Crystal & Case & Theory & Remark & Segregation energy relative to a substitutional site in bulk Rh (negative = favorable segregation) [eV] \\
\hline
fcc Rh Σ7 (321)[-111] symmetrical tilt boundary containing Zn & substituting for Rh 3.4 Å from the boundary plane, one solute atom per 0.81 nm² & r2SCAN & this method missed its lab check & -0.10 \\